DFT results

With PBEsol (partly with r²SCAN force constants) + T-matrix and Boltzmann transport, we obtain for a barium-for-silicon substitution in 4H-silicon carbide (4H phase, silicon k position, q = -2, 1×10²⁶ defects/m³, orientation-averaged, no scattering by free electrons or holes) (remark: the same calculation in r2SCAN missed its lab check on dopants that give free carriers; the defect's scattering is probably a little low; from a small supercell, whose images affect the defect strongly) a lattice thermal conductivity at 300 K (free paths limited by boundaries to 20 nm) of 23.0 W/(m K), a lattice thermal conductivity at 300 K (free paths limited by boundaries to 100 nm) of 46.2 W/(m K) and a lattice thermal conductivity at 300 K (free paths limited by boundaries to 1000 nm) of 69.6 W/(m K).